DFT results

When one CO molecule in amorphous GeSe2 (at one cell's lowest site, centred 3.29 Å from the nearest atom of the undisturbed glass, closest contact C to Se 3.41 Å) is calculated with r2SCAN+rVV10 (remark: not checked against measurements; a learned potential made the glass), the solution energy E$_{sol}$ (gas-phase reference, negative = bound) is -0.25 eV and the change in zero-point energy on dissolution is 0.03 eV.
We ran r2SCAN on ScN in Fm-3m ((001)[110] shear loading, all other σ$_{ij}$ = 0) and found that its normal strain ε$_n$ across the shear plane at γ = 1.4% is 0.0 %, its normal strain ε$_n$ across the shear plane at γ = 3.5% is 0.1 %, its normal strain ε$_n$ across the shear plane at γ = 7% is 0.3 %, its normal strain ε$_n$ across the shear plane at γ = 10.5% is 0.6 %, its normal strain ε$_n$ across the shear plane at γ = 14% is 1.1 % and its normal strain ε$_n$ across the shear plane at γ = 17.5% is 1.9 %.
When an O atom (bonded to C and Sn, and to 2 Cu of the surface) of intact adsorbed Sn(OMe)4 on bare Cu(111) surface (adsorbed at a surface density of 1.14 × 10¹⁴ per cm²) is calculated with RPBE ΔSCF on r2SCAN+rVV10 geometries (remark: its lab check passed, but had no case like this; partly dissociated, with a bond stretched by over 18%), the O 1s core-level binding energy relative to E$_F$ (calibrated against one experimental peak) is 530.62 eV.
When a nickel substitutional on aluminum ($\mathrm{Ni_{Al}}$) in AlV$_2$C in P6$_3$/mmc is calculated with PBEsol on r2SCAN geometries (remark: not checked against measurements), the Ni impurity formation energy, referenced to bulk Ni and bulk Al is 0.76 eV.
When HfO$_2$ (polar orthorhombic, No. 29) doped with La and Ta on 6.25% and 6.25% of the cation sites respectively ((001) layer under equibiaxial strain of +2%, one Hf$_{28}$La$_2$Ta$_2$O$_{64}$ special quasi-random cell, domain-wall-free switching through Pbcm with oxygen displaced across the cation layers) is calculated with LDA (remark: not checked against measurements), the ferroelectric switching barrier is 153.3 meV per formula unit, the energy offset of the reversed-polarization state from the starting state, without dopant migration is -0.3 meV per formula unit and the spontaneous polarization P$_s$ (half the switched charge along c) is 69.8 μC/cm².
When the gas-phase ligand exchange Rh(acac)(cod) + AlH(CH3)2 → RhH(cod) + Al(acac)(CH3)2 (acac: acetylacetonate, cod: 1,5-cyclooctadiene) is calculated with ωB97X-D3(BJ), the ΔS$_{rxn}$ at 298 K and 1 bar is 9.3 J/(mol K) and the zero-point vibrational energy contribution to the heat of reaction is 2.8 kJ/mol.
When the calcium–gallium complex ($\mathrm{Ca_{Al}}$–$\mathrm{Ga_{Al}}$) in AlN (spin-1/2 center with charge 0 and roughly C1 symmetry) is calculated with DD-PBE0 on HSE06 geometries, the total net spin on aluminum atoms is 0.00 electrons, the total net spin on calcium atoms is 0.05 electrons, the total net spin on gallium atoms is -0.01 electrons and the total net spin on nitrogen atoms is 0.96 electrons.
When CNH$_2$(ads) → NH$_2$(ads) + C(ads) on the mixed Al/Cu-terminated θ-CuAl$_2$(101) surface is calculated with harmonic transition-state theory on RPBE//rev-vdW-DF2, the log10 of the forward rate constant in s⁻¹ at 200 °C is 6.8, the log10 of the forward rate constant in s⁻¹ at 300 °C is 8.0 and the log10 of the forward rate constant in s⁻¹ at 400 °C is 8.9.
When monoclinic (P21/c) Hf0.5Zr0.5O2 with Sr on 6.25% of the cation sites and compensating vacancies on 3.12% of the O sites (clamped to the polar phase's (001) plane at +2% biaxial strain, in its own lowest orientation, one quasi-random Hf15Zr15Sr2O62 cell) is calculated with PBEsol (remark: not checked against measurements), the relative energy with respect to the ferroelectric Pca2_1 film is -53.3 meV per formula unit.
When palladium interstitial in amorphous W$_4$N (initially placed in the largest voids and relaxed, averaged over sites) is calculated with RPBE on r2SCAN geometries (remark: the same calculation in r2SCAN missed its lab check; a learned potential made the glass; some hops end in hardly any well; an estimate, as the glass settled further at some sites; single hops understate the barrier to diffusion), the solution energy at the easiest hop's saddle against bulk Pd is 2.65 eV.
When an added fluorine atom in amorphous W$_{36}$Si$_{14}$N$_{50}$ (ensemble average over cells) is calculated with r2SCAN (remark: not checked against measurements; the glass itself settled at a site, which makes this unsure; a most stable site has a host atom moved to another place, and a lower one may have been missed; a cell of the glass isn't fully settled; the settled glass's own saddles weren't calculated, which makes the barrier unsure; an unconverged hop may be higher; a learned potential made the glass), the ZPVE correction to the diffusion activation energy is -0.01 eV.
We ran r2SCAN on interstitial O near the interface of SiO2 on 4H-SiC(1-100) (1.8 Å into the 4H-SiC from interface 2, bonded to 1 C + 1 Si at charge +2, bonded to 3 Si at charge -2) (remark: one site in one model; includes a wider rearrangement of the stack; the defect moves or rebonds away from this site; the same calculation in HSE06 missed its lab check) and found that its Hubbard U of the defect level, U_eff, with q = 0 as the middle charge state is 5.28 eV and its Hubbard U of the defect level, U_eff, with q = -1 as the middle charge state is -2.64 eV.